compound; method; valence offset (film less substrate) [eV]; conduction offset (film less substrate) [eV]
ZnSe(110) [F-43m] on ZnSnP2(110) [I-42d]; r²SCAN+rVV10 with HSE06 band edges; -0.534; 0.0901
SnSe(100) [Pnma] on Ge(111) [Fd-3m]; r²SCAN+rVV10 with HSE06 band edges; -0.833; -0.521
FeAs2(001) [Pnnm] on CsAgO(101) [I4/m], lattice match 2; r²SCAN+rVV10 with HSE06 band edges; 1.08; -0.328
CaO(100) [Fm-3m] on Sr2Nb2O7(010) [Cmc2_1]; r²SCAN+rVV10 with HSE06 band edges; 2.04; 3.29
BaI2(100) [Pnma] on AlGaN2(100) [Pmc2_1] [wurtzite (11-20)]; r²SCAN+rVV10 with HSE06 band edges; -0.150; -0.641
ZnS(110) [F-43m] on Cs2S3(010) [Cmc2_1], lattice match 2; r²SCAN+rVV10 with HSE06 band edges; -1.13; -0.141
Si(100) [Fd-3m] on SnS2(0001) [P-3m1], lattice match 2; r²SCAN+rVV10 with HSE06 band edges; 0.704; -0.463
P-4m2 AlInP2(001) [zincblende (100)] on P4/nmm PbClF(001); r²SCAN+rVV10 with HSE06 band edges; 2.56; 0.464
Pna21 CdP2(100) on P63mc ZnO(10-10), fit 2; r²SCAN+rVV10 with HSE06 band edges; 1.74; 1.34
Ba3SiO5(112) [I4/mcm] on HfSe3(001) [P2_1/m]; r²SCAN+rVV10 with HSE06 band edges; 0.400; 4.51
Si2N2O(100) [Cmc2_1] on Nb2O5(100) [C2/c]; r²SCAN+rVV10 with HSE06 band edges; 0.675; 3.22
Al2TiO5(010) [Cmcm] on MoTe2(0001) [P6_3/mmc]; r²SCAN+rVV10 with HSE06 band edges; -3.85; -0.333
Fm-3m GeTe(110) on I4/mcm Ba3SiO5(112); r²SCAN+rVV10 with HSE06 band edges; 0.789; -3.87
C2/m Y2Si2O7(110) on F-43m CdSe(110); r²SCAN+rVV10 with HSE06 band edges; -2.33; 2.90
Fm-3m KI(110) on I-42d CuInS2(101); r²SCAN+rVV10 with HSE06 band edges; -1.56; 1.96
ZrO2(001) [P4_2/nmc] on LaBO3(101) [Pnma]; r²SCAN+rVV10 with HSE06 band edges; -0.778; -1.82